Computed values

Within hybrid DFT (HSE06), substrate-free 1L 1T-PtSe2 containing an intralayer H interstitial (remark: a hybrid suits the metal reservoir poorly; not checked against measurements) is found to have a formation energy when neutral (from H2 gas) of 0.97 eV.